Calculated properties

Formula & Symmetry & Theory & Formation energy [eV/atom] & experiment \\
\hline
Ba$_{2}$Ag$_{3}$In$_{2}$ & #63 & r²SCAN & -0.36 & - \\
MgHgSn2P4 & I-4 & r2SCAN+rVV10 & -0.20 & - \\
Zr$_{2}$AlC MAX phase & #194 & r²SCAN & -0.74 & - \\
GeAs$_{2}$Se$_{4}$ & #166 & HSE06+D3 & -0.13 & - \\
Y$_{2}$Ni$_{2}$Ga & #71 & r²SCAN & -0.55 & - \\
half-Heusler LiBeAs & - & r2SCANh & -0.53 & - \\
cubic GaMo$_{4}$Se$_{8}$ & - & r²SCAN & -0.70 & - \\
Fe$_{8}$Rh & #139 & r²SCAN & -0.07 & - \\
NdBi$_{3}$O$_{4}$Cl$_{4}$ & #25 & r²SCAN & -1.92 & - \\
X1-thulium monosilicate & - & r²SCAN & -3.71 & - \\
Y$_{11}$Ag$_{4}$In$_{9}$ & #65 & r²SCAN & -0.55 & - \\
FeVO4 & Cmcm & r²SCAN & -2.15 & FeVO4 (P-1): formation enthalpy = -277.72 kcal/mol, or -2.0072 eV/atom (298 K) \\